DFT results

Task: estimate the r2SCAN+D4 result for tetragonal ordered Al₀.₅In₀.₅Sb in P4/mmm (remark: doubtful: it includes the strain energy of another functional's geometry).
Answer: energy of mixing ΔE_mix (reference states: InSb and AlSb, both in space group Fm3̄m) 36.69 meV/atom

Task: estimate the r2SCAN result for a (0001) slab of hexagonal ordered Si₀.₅Sn₀.₅ in P6̄m2 (film thickness: 7.0 Å, termination: H).
Answer: ionization potential (IP) 4.64 eV

Q: What does PBEsol give for a substitutional Hf impurity at the Sc site (HfSc) in MgCu2-type ScNi₂ (25% Hf substitution)?
A: The lattice parameter a is 6.814 Å, the average bond length at the dopant site (16 nearest neighbors) is 2.851 Å and the volume change per atom is 0.036 %.

Q: What does SevenNet-l3i5 (machine-learned potential) give for orthorhombic SrPbHfTiO₆ in Pmm2?
A: The bulk modulus B_0 is 122 GPa.

Q: What does PBEsol+D3 give for monoclinic Ga₅AlP₃N₃ in Cm (remark: doubtful: it includes the strain energy of another functional's geometry)?
A: The E_form is -0.41 eV per atom.

Task: estimate the PBEsol result for hexagonal rhenium diboride.
Answer: electronic DOS in a window of about ±0.4 eV centered on the Fermi energy 0.220 states/eV per atom

Q: What does SevenNet-l3i5 (machine-learned potential) give for rhombohedral potassium yttrium tetrafluoride in R3̄m?
A: The minimum optical phonon frequency ω_min at the Γ point (imaginary modes negative) is 87.23 cm-1.

Q: What does PBEsol give for a neutral C vacancy (VC) in ζ-Fe2N-type tungsten semicarbide (calculated in a cell of 24 atoms)?
A: The mean outward relaxation of the nearest neighbours around the defect is -0.054 Å and the max. displacement of host atoms is 0.062 Å.

Q: What does PBE give for a neutral Mg-on-Ga antisite (MgGa) in spinel magnesium gallate (28-atom cell, μ_i = μ_i(pure element))?
A: The E_f is 0.49 eV.

Q: What does PBEsol give for a substitutional Al impurity at the Si site (AlSi) (6-fold site) in rhombohedral ordered Ge₁.₅Si₁.₅N₄ in R3̄m (1/6 substitution)?
A: The substitutional energy is 1.06 eV.

Task: estimate the MACE-MPA-0+D3(BJ) (machine-learned potential) result for a substitutional Bi impurity at the Sb site (BiSb) (site 4 of 6) in triclinic Sb₂STe₂ in P1 (1/12 substitution).
Answer: substitutional energy -0.19 eV

Q: What does MACE-MPA-0+D3(BJ) (machine-learned potential) give for a substitutional O impurity at the N site (ON) (site 2 of 4) in α-silicon nitride in P31c (1/16 substitution)?
A: The substitutional energy is -1.50 eV.

Q: What does SevenNet-0 (machine-learned potential) give for a neutral Nb vacancy (VNb) in orthorhombic intermetallic TaNb₂Al₉ in Immm (36-atom cell, μ_i = μ_i(pure element))?
A: The E_f is 1.79 eV.

Task: estimate the PBEsol result for a (110) slab of fluorite-type cobalt disilicide in Fm3̄m (7.6 Å thick film).
Answer: work function 5.02 eV
Experiment gives CoSi2 (Fm-3m) a work function of 4.4 eV (approximate mid-value of reported values).

Q: What does r2SCAN give for a (100) slab of α-zirconium monosilicide (6.9 Å thick film) (remark: doubtful: it includes the strain energy of another functional's geometry)?
A: The surface energy γ is 2.45 J m-2.

Q: What does PBE+D3(BJ) give for monoclinic ordered In₀.₇₅Ga₀.₂₅Se in Pm?
A: The m_h* (harmonic average over directions) is 0.109 m_e.